First-principles data

* tin(IV) carbonate in Pa-3: r2SCAN+rVV10 net magnetic moment 0.00 μB/atom
* ScZr30Sn18Si5 in R-3m: r²SCAN net magnetic moment 0.00 μB/atom
* As₈GaIn₇ in F-43m: HSE06+D3 net magnetic moment 0.00 μB/atom
* HgSb₂ in I4₁22: r2SCAN+rVV10 net magnetic moment 0.00 μB/atom
* Ag₁₆Ga₁₅S₈ScSe₂₄ in P1: HSE net magnetic moment 0.00 μB/atom
* AgGaMgTe₃ in I-42d: r²SCAN net magnetic moment 0.00 μB/atom
* AuSb₃Zr₂ in P-4m2: r2SCAN+rVV10 net magnetic moment 0.00 μB/atom
* Fe₂LaO₇Sr₂ in I4/mmm: r2SCAN+U (remark: the magnetic order is undecided) net magnetic moment 0.75 μB/atom
* MnTe₂Zr₆ in P-62m: r²SCAN net magnetic moment 0.26 μB/atom
* lanthanum metaphosphate in C222₁: r²SCAN net magnetic moment 0.00 μB/atom
* zinc germanate in R-3: r²SCAN net magnetic moment 0.00 μB/atom
* Ag₂AlInO₄ in P-3m1: r2SCANh net magnetic moment 0.00 μB/atom
* Cs₂O₂Pb in P-1: HSE net magnetic moment 0.00 μB/atom
* body-centered cubic molybdenum: r²SCAN net magnetic moment 0.00 μB/atom
* tetradymite (Bi14Te13S8) in R-3: r2SCAN+rVV10 net magnetic moment 0.00 μB/atom
* AlCuMg₂Se₄ in I-42m: r²SCAN net magnetic moment 0.00 μB/atom
* Al₁₅O₄₈TiW₈ in P312: HSE (remark: the magnetic order is undecided) net magnetic moment 0.01 μB/atom
* NbRh in P2/m: r²SCAN net magnetic moment 0.00 μB/atom
* CrPt₂ in P4/mmm: r²SCAN net magnetic moment 0.00 μB/atom
* AlCHf₂ MAX phase in P6₃/mmc: r²SCAN net magnetic moment 0.00 μB/atom
* Sc₉Te₂ in Cmc2₁: r2SCAN+rVV10 net magnetic moment 0.01 μB/atom
* AcGa₃Zn in I4mm: r2SCAN+rVV10 net magnetic moment 0.00 μB/atom
* LiMg2AlSe4 in I-42m: HSE net magnetic moment 0.00 μB/atom
* Ba₂O₅Sc₂ in Pbam: r²SCAN net magnetic moment 0.00 μB/atom